We ran r2SCAN on La4Rh3Pd (Pmm2) and found that its principal component of the electric field gradient at the palladium site is 8.51 ×10²¹ V/m², its asymmetry parameter η of the Pd EFG tensor is 0.69, its magnitude of e²qQ/h at the Pd site is 136 MHz and its highest NQR transition frequency for Pd is 37.8 MHz.
We ran r2SCAN on LaRhGe$_2$ (Cmcm, No. 63) and found that its reflectance at a wavelength of 450 nm is 41 %, its reflectance at a wavelength of 550 nm is 46 %, its reflectance at a wavelength of 633 nm is 47 % and its reflectance at a wavelength of 650 nm is 48 %.
We ran r2SCAN on Sr$_3$W$_2$O$_9$ (C2/c, No. 15) and found that its single-crystal elastic constant C44 is 56.7 GPa, its single-crystal elastic constant C55 is 54.4 GPa, its single-crystal elastic constant C66 is 70.4 GPa, its single-crystal elastic constant C15 is -13.2 GPa, its single-crystal elastic constant C25 is 5.9 GPa and its single-crystal elastic constant C35 is 2.4 GPa.
We ran r2SCAN on Ca2Mg3Cu2 (C2/m) and found that its bulk elastic modulus is 42 GPa.
We ran r2SCAN on tetragonal Mo$_2$NiB$_2$ and found that its interband contribution to ε$_2$ at 3 eV is 22 and its interband contribution to ε$_2$ at 5 eV is 13.
We ran r²SCAN+rVV10 on C$_{28}$H$_{29}$NO$_5$ (P1, No. 1) and found that its mean atoms-in-molecules (AIM) basin volume for C is 9.3 Å³, its mean atoms-in-molecules (AIM) basin volume for H is 6.5 Å³, its mean atoms-in-molecules (AIM) basin volume for O is 14.8 Å³ and its mean atoms-in-molecules (AIM) basin volume for N is 10.5 Å³.
When MnPaP$_2$N$_6$ (C2/c, No. 15) is calculated with r2SCAN, the electron DOS mass m$_{de}$ is 3.9 m0, the 300 K effective density of conduction-band states N$_C$ is 1.9e+20 cm^-3, the CB1–CB2 separation within the CBM spin channel is 0.38 eV, the m$_h$* is 6.0 m0, the hole DOS mass m$_{dh}$ is 7.5 m0 and the effective valence band density of states (300 K) is 5.2e+20 cm^-3.
When CoF$_3$ (P4/mbm, No. 127) is calculated with r²SCAN+U, the electron effective mass is 30.00 m0.